First-principles data

## AlMe2(OiPr) adsorbed on bare AlN(10-10), molecular adsorption, coverage 0.59 nm⁻²
r2SCAN+rVV10 results
remark: at best metastable, as a reacted form is lower in r2SCAN+rVV10
total Bader charge summed over the adsorbate atoms, net of nuclear charge: -0.08 e
vacuum-level change caused by the adsorbate: -0.04 eV